clean Al(111), Ni atom (in C3NiO3; bonded to 3 C, and to 3 Al of the surface) of the adsorbed product of the step Ni(CO)4 → Ni(CO)3* + CO*, surface coverage 0.91 nm⁻²
functional: RPBE ΔSCF on r2SCAN+rVV10 geometries
remark: not checked against measurements; the product may have lower forms; less sure for a transition metal in a compound
core-level Ni 2p3/2 binding-energy shift (relative to Ni bonded to 4 C in gaseous Ni(CO)4, after adding the adsorbate-free surface's work function): -2.80 eV

pristine (010) facet of Pnma NiSi (smallest lattice constant b), surface Ni atom (bonded to 6 Si, and to Co of the adsorbate; 1.4 Å below the adsorbate-free surface's top heavy atom) beside intact adsorbed CoCp(CO)2, surface coverage 0.89 nm⁻²
functional: PBEsol ΔSCF on r2SCAN+rVV10 geometries
remark: its lab check passed, but had no case like this; the thin slab distorts; the surface is metastable, as it has a lower form; partly dissociated, with a bond stretched by over 18%
core-level Ni 2p3/2 binding-energy shift (relative to the substrate's own line): -0.31 eV